3C-SiC [F-43m], Re on Si's site by r2SCAN with HSE06 band edges => lowest stable defect charge state 0.00 e
gaseous EtCpH⁺, doublet, cation of: 1-ethylcyclopentadiene by ωB97X-D3(BJ) => zero-point vibrational energy 4.074 eV